Q: What does DFT-r2SCAN give for NbSn in I4/mmm?
A: The lattice constant a is 3.462 Å, the lattice parameter c is 15.07 Å, the density is 7.784 g cm⁻³, the mean nearest-neighbor separation is 2.880 Å, the shortest bond length from Sn to its first coordination sphere is 2.915 Å and the maximum first-shell bond length around tin is 3.034 Å.

Task: estimate the DFT-PBEsol result for SrO₂ in I4/mmm.
Answer: electron band mass 0.59 m₀

Q: What does DFT (LDA) give for Ge₃Si in P2₁/m (+1% biaxial strain in the (001) plane)?
A: The frequency of the lowest Γ-point optical mode (negative values denote imaginary frequencies) is 59.33 cm⁻¹.

Q: What does vdW-DF-C09 give for POFCl₂ in P2₁/c?
A: The theoretical Eg is 5.56 eV.

Q: What does GAM give for MgTl2CdF6 in P4/mmm?
A: The elastic stiffness c33 is 91.36 GPa, the elastic stiffness c44 is 21.73 GPa, the Voigt-Reuss-Hill Poisson ratio ν_VRH is 0.316, the longitudinal wave speed cL in a polycrystal is 3.736 km s⁻¹, the vt (polycrystal) is 1.937 km s⁻¹ and the Debye temperature derived from elastic moduli is 253.2 K.

Q: What does mBEEF give for La₆IrO₁₂ in R3̄ (remark: doubtful)?
A: The electron band mass is 4.23 m₀.

Task: estimate the DFT-PBEsol result for In3Al2N4Sb in R3m.
Answer: theoretical Eg 0.00 eV

Q: What does DFT-PBEsol give for GaAl₂As₃ in P3m1?
A: The harmonic average of the effective mass of holes over crystal directions is 0.181 m₀.

Q: What does DFT (LDA) give for Ta₅Rh in Cmmm (remark: doubtful: it includes the strain energy of another functional's geometry)?
A: The ΔHf is -0.18 eV/atom.

Q: What does HSE12s+SOC give for MgScIr₄ in F4̄3m (-1% uniaxial strain along [111])?
A: The theoretical Eg is 0.00 eV.

Q: What does DFT-r2SCAN give for MoNi4Pd2Zn in P-4m2?
A: The electronic density of states near the Fermi level (within about 0.2 eV) is 0.429 states/eV per atom.

Task: estimate the DFT-r2SCAN result for Co₂Ni₃Pd₃ in P2/m.
Answer: magnetic moment 0.89 μB per atom

Q: What does DFT-PBEsol give for HfTiPd₄ in P4/mmm?
A: The atomic volume is 15.7 A^3/atom.

Q: What does vdW-DF3-opt1 give for LaPdAl₅ in P4/mmm (remark: without LO-TO splitting)?
A: The ω_max(Γ) is 322 cm⁻¹.

Task: estimate the DFT-PBEsol result for InAl₅P₂As₄ in P3m1 (-0.5% biaxial strain in the (0001) plane).
Answer: harmonic average of the effective mass of holes over crystal directions 0.264 m₀, median photon energy hν for optical transitions 4.264 eV, strain energy 0.586 meV atom⁻¹ and avg. in-plane stress (+ = tension) -0.801 GPa

Q: What does r2SCAN+SOC give for W₄ReMo₃Sn₄ in Amm2 (+0.75% biaxial strain in the (100) plane)?
A: The theoretical Eg is 0.00 eV.

Q: What does DFT-r2SCAN give for MgScAlTe₄ in I4̄ (+1% uniaxial strain along [110])?
A: The strain energy is 0.381 meV atom⁻¹ and the uniaxial stress (tension positive) is 0.360 GPa.

Q: What does DFT-r2SCAN give for CaSnBi₂O₈ in Cmmm?
A: The theoretical Eg is 0.00 eV.

Task: estimate the HSE06+BSE result for SrTa₂O₆ in C2/m (+1.5% biaxial strain in the (100) plane, other dimensions held).
Answer: lowest direct exciton binding energy 1.152 eV, first bright exciton energy EX 5.023 eV and n_BSE(589 nm) 2.019

Task: estimate the DFT-r2SCAN result for Mg₄ZnHgAs₄ in P3m1 (-1.5% uniaxial strain along [0001]).
Answer: theoretical Eg 0.49 eV

Q: What does DFT-HSE06 give for Pb₃ZnSTe₃ in R3m?
A: The theoretical minimum direct band gap is 1.795 eV, the harmonic average of the effective mass of holes over crystal directions is 0.645 m₀ and the median photon energy hν for optical transitions is 4.299 eV.

Task: estimate the DFT (LDA) result for GaBiS₂ in R3̄m.
Answer: frequency of the lowest Γ-point optical mode (negative values denote imaginary frequencies) 78.41 cm⁻¹

Q: What does TPSS give for B1 ScP?
A: The electronic density of states near the Fermi level (within about 0.2 eV) is 0.120 states/eV per atom.

Task: estimate the BEEF-vdW result for MoNbSe₂Te₂ in P3m1.
Answer: ΔHf -0.40 eV/atom

Task: estimate the DFT-PBEsol result for Ti2Pt3Ni3 in Pmmm (+0.5% uniaxial strain along [010]) (remark: doubtful: the average over energy may be far from the value at the Fermi level itself, and can even change the other way).
Answer: electronic density of states near the Fermi level (within about 0.2 eV) 0.335 states/eV per atom

Q: What does SCAN give for NaLiMgZrSe₄ in P2/m (-1.5% uniaxial strain along [100], other dimensions held)?
A: The theoretical minimum direct band gap is 0.811 eV.

Q: What does DFT (LDA) give for IrAg₂CuAl₄ in P3m1 (remark: doubtful: it includes the strain energy of another functional's geometry)?
A: The ΔHf is -0.31 eV/atom.

Q: What does DFT-PBEsol give for Cd2AlBiO6 in R3?
A: The ΔHf is -1.51 eV/atom.

Task: estimate the r2SCAN+D3(BJ) result for C₁₀H₁₂N₂ in P2₁/c (at 0.5 GPa).
Answer: maximum first-shell bond length around hydrogen 1.095 Å and volumetric strain -3.813 %

Task: estimate the DFT (LDA) result for C18H12AgS12 in P-1.
Answer: ΔHf 0.06 eV/atom

Q: What does DFT-PBEsol give for Fe₅Ni₆Al in Immm (+0.75% uniaxial strain along [001])?
A: The maximum first-shell bond length around nickel is 2.549 Å and the ⟨ε⊥⟩ is -0.281 %.

Task: estimate the HISS result for pyrochlore-type La₂Zr₂O₇ (-1% biaxial strain in the (001) plane).
Answer: theoretical minimum direct band gap 6.439 eV